{"compound": "Si2 on Al-terminated RuAl(100)", "method": "rev-vdW-DF2", "remark": "this method missed its lab check", "formation energy with SiH4(g) and H2(g) as reference states [eV]": -0.05}
{"compound": "clean Si(100) (p(2×2), buckled dimers)", "system": "one impact of a neutral 15 eV Ar atom, incident along the normal, aimed at a point 0.1 Å from the middle of the widest gap between the top atoms, on a line that passes 2.00 Å from Si 1.4 Å below the top and 0.10 Å from Si 2.7 Å below the top, slab at 0 K", "method": "r2SCAN molecular dynamics", "remark": "one trajectory, not a mean", "peak depth of the impinging Ar relative to the slab's highest atom (negative on the vacuum side) [Å]": 1.50, "minimum projectile–Si distance along the trajectory [Å]": 1.82, "max. recoil energy (target Si atoms) [eV]": 3.55}
{"compound": "Si-doped, O-deficient polar orthorhombic Pca2_1 HfO2 with Si on 6.25% of cation sites and uncompensated vacancies on 3.12% of O sites", "system": "stress-free, one quasi-random Hf30Si2O62 cell, uniform polarization reversal through the tetragonal structure", "method": "r2SCAN+rVV10", "remark": "the tetragonal structure is distorted", "mean displacement of the anion sublattice relative to the cation sublattice [Å]": 0.508, "effective charge per anion over the polarisation reversal path [e]": -1.91}
{"compound": "gaseous Ti(SH)", "system": "name: (sulfanyl)titanium", "method": "B2GP-PLYP-D3(BJ)//ωB97X-D3(BJ)", "remark": "not checked against measurements; not a one-electron transition, so may not be a spectrum's first strong band", "IP_vert [eV]": 6.65}
{"compound": "amorphous Ga2O3", "system": "O atom (bonded to 3 Ga at 1.88 to 1.90 Å) (the 2nd highest in coupling of 3 such), defect-free, quenched sample 1", "method": "LAK on r2SCAN geometries", "remark": "such values missed their lab check; a learned potential made the glass", "¹⁷O quadrupolar coupling constant C_Q [MHz]": 5.63}
{"compound": "gaseous ZnH(NEt2)", "system": "name: (diethylamido)hydridozinc", "method": "ωB97M-V without VV10//ωB97X-D3(BJ)", "electric dipole moment [D]": 0.64}
{"compound": "an extra Cu atom in amorphous Ru50Ta50", "system": "relaxed from the largest voids, mean over sites", "method": "PBEsol on r2SCAN geometries", "remark": "not checked against measurements; a learned potential made the glass", "E_sol vs. bulk Cu [eV]": 0.35, "solution energy at the saddle point of the lowest-barrier hop, relative to bulk Cu [eV]": 1.50}
{"compound": "gas-phase reaction GeI4 + H2O → GeI3(OH) + HI", "method": "r2SCAN-D4//PBE0-D3(BJ)", "remark": "not checked against measurements; the barrier from the reactants' complex may be much higher", "enthalpy of activation, ΔH‡, at T = 298 K for a single step, with separated reactants as the zero of enthalpy [kJ mol⁻¹]": 90.5}
{"compound": "aqueous cleavage of the Si-N bond of Si(SiH3)(NH2)2-NHSiH3 (a cluster model of silicon-rich nitride) by HF", "system": "3 further explicit waters, etchant at 1 mol/L, a second alternative to the lowest path found, associative path", "method": "LC-ωPBE-D3(BJ)/SMD//B3LYP-D4", "remark": "this method missed its lab check; ωB97M-V's Si-N barriers are far below those from measured etch rates", "Δ‡G at 25 °C (greatest increase from the reactants or any preceding local minimum) [kJ mol⁻¹]": 73.9}
{"compound": "bare Mo(110) surface", "system": "N atom (bonded to N, and to 3 Mo of the surface; one of 2 alike) of intact adsorbed N2, coverage 0.89 per nm²", "method": "r2SCAN on r2SCAN+rVV10 geometries", "Q_Bader of N (ground state) [e]": -0.74, "Q_Bader of N (final state, incl. core-hole charge) [e]": -0.87, "increase in the adsorbate's Bader electron population with the core hole (an overestimate of the charge transfer)": 0.94}
{"compound": "native oxide of tungsten, modeled as amorphous WO3 with 4.1 OH per nm²", "system": "MoO2Cl2 adsorbed on a full inhibitor layer of (dimethylamino)trimethylsilane (bound by SiMe3(NMe2) + H* → SiC3H9* + C2H7N; 2.7 per nm²), 1.46 nm² cell", "method": "optB88-vdW//r2SCAN+rVV10", "remark": "not checked against measurements; one patch of a glass that a learned potential made", "molecular E_ads, negative for exothermic adsorption [eV]": -0.53}
{"compound": "formation of C3H5⁻ (allyl anion) and neutral In by DEA to gaseous In(allyl)", "method": "r2SCAN-D4//ωB97X-D3(BJ)", "remark": "not checked against measurements; a structure keeps a stray imaginary mode", "thermochemical reaction threshold ΔE(0 K) [eV]": 1.47}
{"compound": "interstitial H near the interfaces of the HfO2/SiO2 stack on Si(001)", "system": "0.2 Å into the Si from interface 1, the upper (001) face of Si against SiO2, bonded to 2 Si at charge +1, bonded to 1 Si at charge -1", "method": "HSE06", "remark": "one site in one model", "net spin polarization N↑ − N↓ in charge state +1 [μB]": 0.00, "shortest bond distance from the H atom, to a neighbouring Si, charge state +1 [Å]": 1.653, "intrinsic atomic orbital charge, H atom, q = +1 [e]": -0.16}
{"compound": "titanium silicide TiSi2", "space_group": "No. 70", "system": "Ge randomly substituted for Si, 11.9 per 100 lattice sites, or 18% of the Si sites, atoms at rest, averaged over directions", "method": "LDA + Kubo-Greenwood on PBEsol geometries", "remark": "not checked against measurements; over 15% unsure, as the sampled cells differ; the extrapolation to zero broadening is over 20% unsure; may be somewhat high, as the method gives the perfect crystal a resistivity too", "ρ0 [μΩ·cm]": 4.3, "residual resistivity per unit defect concentration [μΩ cm per % of sites]": 0.36}
{"compound": "Al", "space_group": "Fm-3m", "system": "Al vacancy, in a larger cell of 256 sites", "method": "RPBE", "remark": "the same calculation in r2SCAN missed its lab check on diffusion in compounds, but not in pure metals", "migration barrier [eV]": 0.60}
{"compound": "gas-phase dissociation Si(NMe2)2(OMe)⁺ → Si(NMe2)2 + OCH3⁺ (rearranged)", "method": "ωB97M-V//ωB97X-D3(BJ)", "remark": "not checked against measurements", "dissociation energy at 0 K [eV]": 4.73}
{"compound": "tBuOH adsorbed on hydroxylated monoclinic ZrO2(-111), with 4.5 bridging OH per nm²", "system": "coverage 0.75 per nm², intact", "method": "r2SCAN+rVV10", "remark": "a bond of the surface opens", "net Bader charge of the adsorbate [e]": 0.01, "E_vac(after adsorption) − E_vac(before adsorption) [eV]": -0.33}
{"compound": "gaseous AlMe(NH3)", "system": "name: ammine(methyl)aluminium", "method": "binary-encounter-Bethe (BEB) theory on Hartree-Fock orbitals with an ωB97M-V threshold", "remark": "not checked against measurements", "electron-impact ionization rate constant (Maxwellian EEDF, Te = 2 eV) [m³/s]": 2.1e-15, "electron-impact ionization rate constant (Maxwellian EEDF, Te = 3 eV) [m³/s]": 8.8e-15, "electron-impact ionization rate constant (Maxwellian EEDF, Te = 5 eV) [m³/s]": 3.2e-14, "electron-impact ionization rate constant (Maxwellian EEDF, Te = 10 eV) [m³/s]": 1.1e-13}
{"compound": "alpha-Al2O3", "system": "Os-for-Al substitution (Os_Al), net spin 1 μB at charge 0 and 0 μB at charge -1", "method": "r2SCAN", "remark": "from an extrapolated curve; such barriers missed their lab check, and real ones can be far lower", "classical hole capture barrier at charge -1 from the configuration coordinate diagram [eV]": 2.08}
{"compound": "additional O atom in a-W36Si14N50", "system": "in one cell, at the highest saddle of the easiest endless path, with nearby atoms Si 1.64, Si 1.66, N 2.16 Å away, without zero-point energy", "method": "RPBE on rescaled r2SCAN geometries", "remark": "not checked against measurements; for H in metallic glasses such barriers are mostly above the measured ones; a learned potential made the glass", "Ea,perm (per atom, vs. triplet O2 gas) [eV]": 0.15, "Ea for diffusion [eV]": 3.36}
{"compound": "180°-twisted PtS2 bilayer with AbC CbA stacking", "system": "at -4% biaxial strain, sites lettered from the bottom, anions in capitals", "method": "HSE06-D3(BJ) on r2SCAN+rVV10 geometries", "remark": "not checked against measurements; sensitive to the layer spacing, which this method didn't relax", "relative energy ΔE (reference: AbC AcB stacking) [meV per unit cell]": 135.46}
{"compound": "dissociative electron attachment to gas-phase SiHFClBr yielding F⁻ and SiHClBr", "method": "r2SCAN-D4//ωB97X-D3(BJ)", "remark": "not checked against measurements", "thermochemical reaction threshold ΔE(0 K) [eV]": 3.12}
{"compound": "cyclo[CH2CH2CH2CH2CH2CH2CH2CH] adsorbed on Si-terminated IrSi(011) (axes b < a < c)", "method": "rev-vdW-DF2", "remark": "this method missed its lab check", "formation energy with CH4(g) and H2(g) as reference states [eV]": 4.80}
{"compound": "low-density amorphous InGaZnO4 (5.24 g/cm³)", "system": "O atom (neighbours Ga at 1.87 Å (which has 4 O), Zn at 2.02 Å (3 O), In at 2.06 Å (4 O); 2.64 Å from the defect) at an O vacancy holding one H (charge +1; as H on metal; the missing O was bonded to 2 Ga and 1 Zn; nearest metals Ga at 1.7 Å, Zn at 1.8 Å, Ga at 2.8 Å, Zn at 3.4 Å and Ga at 3.7 Å)", "method": "HSE06 on r2SCAN geometries", "remark": "such values missed their lab check; a learned potential made the glass; the structure isn't a minimum in HSE06; includes a lasting rearrangement of the glass", "¹⁷O quadrupolar coupling constant C_Q [MHz]": 6.90, "electric-field-gradient (EFG) asymmetry η": 0.43}
{"compound": "gaseous SbH2(iPr)", "system": "name: dihydrido(isopropyl)antimony", "method": "CCSD(T)//ωB97X-D3(BJ)", "remark": "not checked against measurements", "IP_vert [eV]": 8.84, "adiabatic ionization potential [eV]": 8.38}
{"compound": "isolated slab with 2 metal-atom layers built from bulk Fm-3m HfO2 in the (111) orientation", "system": "bare", "method": "PBEsol on r2SCAN+rVV10 geometries", "remark": "not checked against measurements", "specific surface energy (mean of both faces) [J/m^2]": 1.01, "ΔE_tot w.r.t. the bulk P21/c phase [meV per cation]": 897.0, "polymorph energy of the bulk from which the slab was cut, measured from the monoclinic (P21/c) bulk [meV per cation]": 203.4, "unsigned vacuum potential jump ΔV_vac between opposite faces [eV]": 0.00}
{"compound": "Pd-Ga compound Pd5Ga3", "space_group": "No. 55", "system": "r2SCAN structure, axes c < a < b", "method": "r2SCAN", "product of bulk resistivity and electron mean free path for current along a, with constant mean free path [×10⁻¹⁶ Ω m²]": 19.2, "resistivity–mean free path product for transport along b, constant-λ approximation [×10⁻¹⁶ Ω m²]": 20.0, "ρ₀λ product along c (constant mean free path approximation) [×10⁻¹⁶ Ω m²]": 14.6, "ρλ product (constant mean free path, from the direction-averaged conductivity) [×10⁻¹⁶ Ω m²]": 17.6}
{"compound": "dried amorphous SiO2, with strained, exposed Si and 1.4 free OH per nm²", "system": "N atom (bonded to 2 C and Si, and to Si of the surface) of intact adsorbed SiMe3(NMe2), coverage 0.69 per nm²", "method": "HSE06 ΔSCF on r2SCAN+rVV10 geometries", "remark": "not checked against measurements; one small patch, and a learned potential made the glass; the surface is metastable, as it has a lower form", "shift in nitrogen 1s binding energy from its value for N bonded to 2 C and one Si in N,N-dimethyltrimethylsilylamine vapour [eV]": 2.45}
{"compound": "C at the Σ13 (31-40)[0001] symmetric tilt grain boundary in hcp Ru", "system": "substituting for Ru 0.4 Å from the boundary plane, one solute atom per 0.83 nm²", "method": "r2SCAN", "remark": "this method missed its lab check; the solute relaxes over 1 Å off that site", "E_seg relative to an interstitial site in bulk Ru (negative if bound) [eV]": -0.29}
{"compound": "3C-SiC", "system": "Zn-for-C substitution (Zn_C), charge +1, 3 unpaired electrons, no free-carrier scattering, 1e20 defects/cm³", "method": "r2SCAN + T-matrix and Boltzmann transport", "remark": "this method missed its lab check on dopants that give free carriers; the defect's scattering is probably a little low; leaves out scattering by the defect's spin or reorientation", "average phonon-defect scattering rate at 2 THz due to force-constant changes only [ns⁻¹]": 0.17, "average phonon-defect scattering rate at 3 THz due to force-constant changes only [ns⁻¹]": 0.98, "average phonon-defect scattering rate at 4 THz due to force-constant changes only [ns⁻¹]": 4.2, "average phonon-defect scattering rate at 6 THz due to force-constant changes only [ns⁻¹]": 150, "average phonon-defect scattering rate at 8 THz due to force-constant changes only [ns⁻¹]": 140, "average phonon-defect scattering rate at 12 THz due to force-constant changes only [ns⁻¹]": 100}
{"compound": "polar o-phase of Hf0.5Zr0.5O2 (Pca2₁)", "system": "(111) film at +2% biaxial strain, one quasi-random Hf16Zr16O64 cell, single domain, axis 1 the long one and 3 along the polarization as counted from fluorite", "method": "r2SCAN+rVV10", "remark": "not checked against measurements", "C44 [GPa]": 86, "C55 [GPa]": 75, "C66 [GPa]": 117}
{"compound": "a-InGaZnO (In:Ga:Zn = 4:1:1)", "system": "In atom (bonded to 5 O; to 4 O without the defect; 2.76 Å from the defect) at interstitial H (charge -1; as a hydroxyl; nearest metals In at 2.4 Å, In at 2.5 Å, In at 2.8 Å, In at 2.9 Å and In at 2.9 Å)", "method": "HSE06 on r2SCAN geometries", "remark": "such values missed their lab check, which had only other elements; a learned potential made the glass; it may ionize in a larger cell; metals trap two of the electrons, and in HSE06 such forms are almost never as stable as charge +1; includes a lasting rearrangement of the glass", "¹¹⁵In quadrupolar coupling constant C_Q [MHz]": -137}